Task: estimate the r²SCAN+rVV10 result for K2CeAcSe4 (P2/m).
Answer: formation energy -2.06 eV per atom

Q: What does r2SCAN give for Sc6RuAl (I4/mmm)?
A: The formation energy is -0.25 eV per atom.

Q: What does r2SCAN give for LaRuGe3 (I4mm)?
A: The formation energy is -0.66 eV per atom.

Q: What does r2SCAN give for AuIr3Sr2Sb4 (P-4m2, #115)?
A: The formation energy is -0.57 eV per atom.

Q: What does r²SCAN+rVV10 give for C14H8Cu2N14 (P21/c, #14)?
A: The formation energy is 0.21 eV per atom.

Task: estimate the r2SCAN result for IrKTeO6 (Imma, #74).
Answer: formation energy -1.17 eV per atom

Task: estimate the r2SCAN result for Au2Sn2Bi (P4/mbm).
Answer: formation energy 0.05 eV per atom

Task: estimate the r²SCAN+rVV10 result for CdBi4Se7 (P-3m1, #164).
Answer: formation energy -0.48 eV per atom

Task: estimate the r²SCAN+U+rVV10 result for MnRa2Br6 (P21/c, #14).
Answer: formation energy -2.09 eV per atom

Q: What does r²SCAN+rVV10 give for YKRb2Cl6 (P21/c, #14)?
A: The formation energy is -2.51 eV per atom.

Q: What does r²SCAN+U give for V5O12 (P21/c, #14)?
A: The formation energy is -2.30 eV per atom.

Task: estimate the r2SCAN result for Hg2GeS4 (I-4).
Answer: formation energy -0.30 eV per atom

Q: What does r2SCAN give for Y2NiIrSi4 (Amm2)?
A: The formation energy is -0.93 eV per atom.

Q: What does r2SCAN give for Al2CuPdIr2Ti2 (P-4m2, #115)?
A: The formation energy is -0.81 eV per atom.

Q: What does r²SCAN+rVV10 give for C12H14Cl2Te (P-1, #2)?
A: The formation energy is -0.05 eV per atom.

Task: estimate the r2SCAN result for Pd5SiBi (P4/mmm).
Answer: formation energy -0.46 eV per atom

Task: estimate the r2SCAN result for Zr2Ni3AuAl2 (P3m1).
Answer: formation energy -0.65 eV per atom

Task: estimate the r²SCAN+rVV10 result for C11H13NO3 (P21, #4).
Answer: formation energy -0.19 eV per atom

Task: estimate the r2SCAN result for Sc2As (P4/nmm, #129).
Answer: formation energy -1.10 eV per atom

Q: What does r2SCAN give for Ga8AuY2 (P4/mmm, #123)?
A: The formation energy is -0.41 eV per atom.

Q: What does r2SCAN give for Ga3Mg4 (P-3, #147)?
A: The formation energy is -0.13 eV per atom.

Q: What does r2SCAN give for BaCuSe2O8 (P-1, #2)?
A: The formation energy is -1.25 eV per atom.

Q: What does r2SCAN give for Mg5In4 (P63/mcm)?
A: The formation energy is -0.08 eV per atom.

Task: estimate the r2SCAN result for Zn2Cu2Ca3Si4 (Immm, #71).
Answer: formation energy -0.44 eV per atom